InGaZnO4 in the amorphous phase, Ga atom (with a share of the trapped electrons; neighbours O at 1.89, 1.90 and 1.95 Å; nearest metal Zn at 2.50 Å; 1.47 Å from the defect) at an O vacancy (charge 0; the missing O was bonded to 1 Ga and 2 Zn; nearest metals Ga at 1.5 Å, Zn at 1.5 Å, Zn at 2.2 Å, Ga at 3.2 Å and Ga at 3.6 Å) by LAK ΔSCF on r²SCAN geometries (remark: not checked against measurements; a learned potential made the glass) → gallium 2p core-level binding energy minus its mean value in the film without defects -0.59 eV
gas-phase dissociative electron attachment e⁻ + Ti(C5Me5)(OMe) → Ti(C5Me5)⁻ + OCH3 by B2GP-PLYP-D3(BJ)//ωB97X-D3(BJ) (remark: not checked against measurements; a ground state's spin is unsure) → 0 K thermochemical limit for the reaction 4.65 eV
a-Al2O3 with an OH site density of 7.2 sites/nm², reaction OH* + Si(nBu)(OH)3 → C4H11O3Si* + H2O (Si(nBu)(OH)3 = butyltrihydroxysilane), surface cell area 1.11 nm² by optB88-vdW//r²SCAN+rVV10 (remark: r2SCAN+rVV10 missed its lab check on barriers; one patch of a glass that a learned potential made; the slab has a lower form) → ΔE‡ (from the adsorbed state) 0.77 eV, transition-state energy relative to the separated reactants -1.34 eV
polar Pca2₁ phase of HfO2 with 3.12 cat.% Ce, zero stress, single Hf31CeO64 SQS, homogeneous polarization switching via Pbcm, O ions crossing the cation planes by PBEsol (remark: the same calculation in r2SCAN+rVV10 missed its lab check; real films switch at far lower fields) → intrinsic coercive field from the maximum slope of the switching path, forward 17.5 MV/cm, intrinsic coercive field from the maximum slope of the switching path, backward 17.5 MV/cm
α-cristobalite SiO2(101) with 4.9 single silanols per nm², band of the bend of OH bonded to Si (mixed with the motion of the slab's own bonds; the higher in wavenumber of 2 such; one mode per cell) at the reacting site before the step O-H* + Si(nPr)Cl3 → O-Si(nPr)Cl2* + HCl, 1.6 nm² cell by PBEsol (remark: not checked against measurements; rough, from few k-points) → I_IR per cell (in-plane, x + y) 100 km/mol
decomposition of surface-bound CH3CHCH to surface-bound CH3CCH and hydrogen adatom on Ru(0001) by optB88-vdW//rev-vdW-DF2 (remark: the same calculation in rev-vdW-DF2 missed its lab check) → energy barrier for the surface reaction from the adsorbed initial state 0.42 eV
dimerized Si(100)-(2×1) with one terminal Si-Cl bond per dimer atom, etch step (*Si)2(*SiCl)Si• + CH2F2(g) → (*Si)2(*SiCl)SiF + CH2F(g) (the dangling bond taking F from CH2F2), cell area 1.18 nm² by RPBE//r²SCAN+rVV10 (remark: not checked against measurements) → adsorption energy E_ads before reaction (negative = exothermic) 0.09 eV, ΣE(isolated products) − ΣE(isolated reactants) -0.42 eV, adsorbed product complex energy with respect to the isolated reactants -0.35 eV, desorption energy E_des of the volatile product -0.07 eV
CH3C(ads) → CH3(ads) + C(ads) on Cu(111) by r²SCAN+rVV10//rev-vdW-DF2 (remark: the same calculation in rev-vdW-DF2 missed its lab check) → energy barrier for the surface reaction from the adsorbed initial state 2.31 eV
a-HfO2 with an OH site density of 6.7 sites/nm², reaction [C4H4N]* + Hf(NMe2)4 → NMe2* + [C4H4N]Hf(NMe2)3 (Hf(NMe2)4 = tetrakis(dimethylamido)hafnium) at a full inhibitor layer of pyrrole (bound by pyrrole + OH* → C4H4N* + H2O; 3.3 per nm²), 1.19 nm² supercell, gas pressure 10 Pa by transition-state theory on optB88-vdW//r²SCAN+rVV10 (remark: not checked against measurements; from a constrained structure, not a true saddle; in the adsorbed product the ligand only bridges to the surface; one patch of a glass that a learned potential made; other bonds change too; the constraint may raise the top; with estimated vibrations) → log10 of the net turnover frequency in s⁻¹ at 150 °C, neglecting competing reactions -11.9, log10 of the net turnover frequency in s⁻¹ at 250 °C, neglecting competing reactions -11.1, log10 of the net turnover frequency in s⁻¹ at 350 °C, neglecting competing reactions -10.5
Si/Ti-terminated C54-TiSi2(131) with one Si atom 4.6 Å below the surface replaced by Al, c > b > a cell setting by BEEF-vdW on rescaled rev-vdW-DF2 geometries (remark: the same calculation in rev-vdW-DF2 missed its lab check on pure metals) → substitutional energy of Al at the Si site (μ_Al and μ_Si from the pure solids) 0.40 eV
orthorhombic dinickel silicide (Ni2Si) in Pnma, hydrogen at an interstitial site (H_i), another low-energy site, H with 3 Ni and 2 Si neighbors, 1.58 Å from the nearest ideal Ni lattice position by r2SCAN → ħω_min of the three H normal modes (frozen host) 99 meV, H LVM energy (middle of 3 modes, fixed host) 120 meV, ħω_max of the three H modes (fixed host) 135 meV
Gd_Hf at the 180° domain wall on (100) in polar orthorhombic HfO2 (space group Pca2_1), with the tetragonal pattern reversed and the polar layers in register, charge -1, defect at (0, 0, 0) of the non-polar parent's cell, one defect per 51 Å² of wall by LDA on r²SCAN+rVV10 geometries (remark: not checked against measurements; uncorrected for its images' field, which can attract the wall) → binding energy of the defect to the domain wall, positive for attraction 0.199 eV, absolute value of the defect energy difference between the two domains 0.002 eV
(0001) surface of β-Si3N4 with NH2 and NH coverages of 6.0 and 6.0 nm⁻², O atom (in C10H14IrO4; bonded to C and Ir; one of 4 alike) of the adsorbed product of the step N-H* + Ir(acac)3 → N-Ir(acac)2* + Hacac, surface coverage 0.67 nm⁻² by r²SCAN+rVV10 (remark: the product may have lower forms) → d_O-C 1.27 Å, d_O-Ir 2.02 Å, perpendicular height above the outermost heavy atom of the adsorbate-free substrate 1.5 Å
CH2CHI adsorbate on Pt(111) by optB88-vdW//rev-vdW-DF2 (remark: the same calculation in rev-vdW-DF2 missed its lab check) → E_ads (negative if bound) -2.09 eV, E_f [CH4(g)/HI(g)/H2(g) reference] 0.72 eV
gaseous PhCF3, name: trifluoromethylbenzene by ωB97M-V//ωB97X-D3(BJ) → C 2p component of the MO emptied upon vertical ionization 98 %, root-mean-square (RMS) radius of the orbital from which the electron is removed in vertical ionization 1.8 Å
Si(001)/SiO2/Hf0.5Zr0.5O2 stack on the silicon substrate, interface 3, the second interface of SiO2 with Hf0.5Zr0.5O2 by HISS (remark: one small model of the interface; the same calculation in HSE06 missed its lab check) → ΔE_V, E_V(a-SiO2) − E_V(a-Hf0.5Zr0.5O2) -0.68 eV, conduction band offset (CBO) of amorphous Hf0.5Zr0.5O2 relative to amorphous SiO2, positive if the Hf0.5Zr0.5O2 CBM is higher -1.76 eV
two-atom system of uncharged H and Pd in free space, lowest-energy electronic solution found, vs. two non-interacting atoms by scalar-relativistic MP2 (remark: not checked against measurements) → interaction energy ΔE_int at 0.6 Å 55.93 eV, interaction energy ΔE_int at 0.7 Å 30.28 eV, interaction energy ΔE_int at 0.8 Å 16.23 eV, interaction energy ΔE_int at 0.9 Å 8.186 eV, interaction energy ΔE_int at 1 Å 3.457 eV, interaction energy ΔE_int at 1.1 Å 0.685 eV
rhombohedral barium titanate, boron replacing barium (B_Ba), μ_i = μ_i(pure element) for every species by r²SCAN with HSE06 band edges (remark: not checked against measurements) → E_form (E_F at midgap) 3.19 eV, defect charge state q (E_F at midgap) 1 e
shorted BaTiO3 FeCAP (P4mm phase, (001) orientation) with SrO-terminated SrRuO3(001) on both sides, 17 cation layers, TiO2-terminated, -1% biaxial strain, cubic perovskite SrRuO3 strained to match the film, abrupt interfaces, single domain by TASK on r²SCAN+rVV10 geometries (remark: not checked against measurements; sensitive to spin; a band edge is near the Fermi level in r2SCAN+rVV10, so carriers may spill into the film) → out-of-plane electric field E_film (negative if opposed to the polarization P) -3.4 MV/cm
bixbyite indium oxide, pair made of nitrogen replacing oxygen and silicon replacing indium (N_O–Si_In), charge +3, spin 1/2, on the In site with 6 O at a mean 2.19 Å, about C1 symmetry, nucleus: In with 6 O at 2.11 to 2.35 Å, 3.22 Å from the atom with the most spin by PBEsol on HSE06 geometries (remark: the isotropic part lacks core polarization) → ¹¹⁵In isotropic hyperfine constant 55.7 MHz, ¹¹⁵In anisotropic HF coupling A_aniso (A∥ = A_iso + 2A_aniso) 6.30 MHz
YNiAl in P-62m, r2SCAN structure by PBEsol → average carrier speed at the Fermi level 3.71 ×10⁵ m/s
ferroelectric lithium tantalate in R3c, zirconium replacing lithium (Zr_Li) by r2SCAN → net atomic charge of Zr from Bader analysis, defect charge state +3 2.67 e, net atomic charge of Zr from Bader analysis, defect charge state +1 2.31 e
gas-phase reaction Co(acac)2 → Co(CH3C(O)CHCO)(acac) + CH3, acac: acetylacetonate by r²SCAN-D4//PBE0-D3(BJ) (remark: not checked against measurements; a ground state's spin is unsure) → Δ_rH(298 K) 295.9 kJ mol⁻¹
bare Mo(110) surface, reaction [C5H4N]* + HfCl4 → Cl* + [C5H4N]HfCl3* at a full inhibitor layer of pyridine (bound by pyridine → C5H4N* + ½ H2; 4.6 per nm²), 1.54 nm² supercell, gas pressure 10 Pa by transition-state theory on optB88-vdW//r²SCAN+rVV10 (remark: not checked against measurements; with estimated vibrations) → Arrhenius activation energy E_a with the adsorbed state as initial state, T = 250 °C 1.13 eV, log10 of the first-order rate constant for reaction of the adsorbed species, in s⁻¹, at 250 °C 2.2, log k_b (base 10, backward reaction, s⁻¹) at 250 °C 5.6, log10 of the site-normalized forward reaction rate in s⁻¹ at 250 °C, treating the reaction as irreversible -7.2